When gallium diffusing interstitially in Ni$_{2}$Si (dinickel silicide) (Pnma) (lattice parameters b < a < c) is calculated with RPBE on r2SCAN geometries (remark: not checked against measurements), the energy of the true interstitial above the lowest form, where it takes a host atom's site is 0.89 eV.